First-principles data

ZrSiO4 in non-crystalline form, reaction Si-O + H2 → Si-H + H-O of one molecule with one Si-O bond, at one 1.67 Å bond picked as typical, with the attacked Si bonded to 4 O, and the leaving O to 1 Si and 2 Zr at angles of 126° and 129° to the bond by PBE0-D3(BJ) on r²SCAN+rVV10 geometries (remark: barely checked against measurements; a learned potential made the glass; probably about 0.2 eV too low, to judge by coupled cluster on molecules; the search is unsure in glasses with a metal) → transition-state energy (relative to the free gas and the empty glass) 2.42 eV
a-InZnO (In:Zn = 1:2), In atom (with a share of the trapped electrons; neighbours O at 2.11, 2.21, 2.29 and 2.35 Å; nearest metal Zn at 2.64 Å; 1.54 Å from the defect) at an O vacancy (charge 0; the missing O was bonded to 2 In and 2 Zn; nearest metals In at 1.5 Å, Zn at 1.9 Å, Zn at 2.4 Å, In at 2.5 Å and Zn at 2.9 Å) by HSE06 ΔSCF on r²SCAN geometries (remark: not checked against measurements; a learned potential made the glass; includes a lasting rearrangement of the glass) → core-level In 3d binding-energy shift (relative to its element's mean in the defect-free film) -0.36 eV
supported Ta_4 cluster on a single layer of MoTe2, lowest form found, unreacted with the surface by HSE06+D3(BJ)//r²SCAN+rVV10 (remark: the same calculation in r2SCAN+rVV10 missed its lab check) → binding energy per atom against free atoms (positive if bound) 5.04 eV, energy to split into adsorbed clusters of 2 and 2 atoms 5.59 eV
a-InZnO (In:Zn = 5:1), O atom (bonded to 3 In and 1 Zn; 3.46 Å from the defect) at an O vacancy holding one H (charge +1; as H on metal; the missing O was bonded to 4 In; nearest metals In at 2.0 Å, In at 2.3 Å, In at 2.5 Å, In at 2.9 Å and Zn at 3.4 Å) by LAK on r²SCAN geometries (remark: such values missed their lab check; a learned potential made the glass) → quadrupole coupling C_Q of ¹⁷O 2.52 MHz
HCOOH* → HCOO* + H* on Ir(111) already carrying 2.9 × 10¹⁴ PF3/cm², 1.03 nm² cell by harmonic transition-state theory on RPBE//rev-vdW-DF2 (remark: any barrier to entering the layer is left out) → log10 of the reaction probability per collision from the gas (300 °C, if the layer doesn't block it) -7.5
(111) face of bare platinum, ordered monolayer of the phosphonic acid C2H7O3P (R-PO(OH)2 → RPO3H* + ½ H2, R = ethyl), 5 molecules per nm², 1 per cell by rev-vdW-DF2 (remark: this kind of calculation missed its lab check; includes a rearrangement of the surface) → monolayer thickness (from the uncoated surface's top atom to the molecules', not counting H) 5.4 Å
gaseous PH2Me, name: methylphosphine by binary-encounter-Bethe (BEB) theory on G0W0 levels//ωB97X-D3(BJ) (remark: not checked against measurements) → electron energy at the peak of the ionization cross section 64 eV
palladium interstitial in amorphous Ta39Al14N47, relaxed from the largest voids, mean over sites by RPBE on r²SCAN geometries (remark: the same calculation in r2SCAN missed its lab check; a learned potential made the glass; other atoms move most in some hops; single hops understate the barrier to diffusion) → barrier of the easiest single hop 0.97 eV, solution energy at the easiest hop's saddle (against bulk Pd) 1.91 eV
clean GaAs(111)B(2×2) slab, neutral Se atom on As's site, 1.66 nm² cell by HSE06-D3(BJ)//r²SCAN+rVV10 (remark: r2SCAN+rVV10 missed its lab check) → segregation energy from the fifth atomic layer to the top atomic layer (a threefold site) (negative if favourable) -0.58 eV
amorphous In-Ga-Zn oxide (In:Ga:Zn = 2:3:1), O atom (bonded to 1 In and 2 Ga; 3.83 Å from the defect) at interstitial H (charge -1; as H on metal; nearest metals Ga at 1.6 Å, In at 2.0 Å, Zn at 3.0 Å, Ga at 3.1 Å and In at 3.5 Å) by r²SCAN (remark: not checked against measurements; a learned potential made the glass; usually not the lowest form at this charge; includes a lasting rearrangement of the glass; without the cell's charged background, about 0.2 eV higher per unit of positive charge; with the core hole its sign may differ) → initial-state O 1s binding-energy shift (relative to its element's mean in the defect-free film) 0.32 eV, initial-state O 1s binding-energy shift (relative to the same atom without the defect) 0.05 eV
tetragonal (P42/nmc) HfO2 with Sr on 3.12% of the cation sites, compensating vacancies on 1.56% of the O sites and uncompensated vacancies on 1.56% of the O sites, stress-free, one quasi-random Hf31SrO62 cell by r²SCAN+rVV10 (remark: the tetragonal cell is distorted, and is tetragonal only on average) → density 10.341 g/cm³, effective polar phonon frequency 258 cm-1
near-interface Hf_In in an a-HfO2/a-In3GaZn2O8 stack, 6.6 Å into the amorphous In3GaZn2O8 from interface 1, at a site bonded to 6 O, Fermi level at the VBM of amorphous In3GaZn2O8, against hcp Hf and tetragonal In by r²SCAN (remark: one site in one model; not checked against measurements) → formation energy (charge +1) -7.18 eV
noncentrosymmetric orthorhombic Pca2₁ polymorph of ZrO2, clamped to the polar phase's (011) plane at -3% biaxial strain, in its own lowest orientation by HSE06 on r²SCAN+rVV10 geometries (remark: not checked against measurements) → calculated band gap 5.56 eV
V_Ga near the interface of pseudomorphic Al0.25Ga0.75N on GaN(0001), 1.6 Å into the Al0.25Ga0.75N from interface 1, the Ga face, (0001), of GaN against Al0.25Ga0.75N, at a site bonded to 4 N by HSE (remark: one site in one model; a broken-symmetry spin state; this method missed its lab check) → effective correlation energy U (charge 0) 0.71 eV
nitrogen adatom on Si-terminated WSi2(112) (tetragonal) bearing 12.1 preadsorbed nitrogen atoms per square nanometre, 1.24 nm² cell by rev-vdW-DF2 (remark: the surface itself rearranges; the layer rearranges into a higher form than its reference, and a lower one may exist; the layer has a lower arrangement that the search missed; may include a further rebuilding of the surface) → net Bader charge on the adsorbate -2.00 e, work function change on adsorption -0.18 eV, highest harmonic wavenumber of the adsorbate 875 cm-1
an O vacancy with added H near the interface of amorphous SiO2 on β-Ga2O3(-201), 1.0 Å into the β-Ga2O3 from interface 1 by TASK (remark: one site in one model; shallow levels aren't counted; the passivant doesn't stay bonded at the defect; a nearby site is lower; a lower state of another sort isn't counted; includes a wider rearrangement of the stack; its depth differs with its charge) → stable charge with the Fermi level at the VBM of β-Ga2O3 3 e, stable charge with the Fermi level at the CBM of β-Ga2O3 -1 e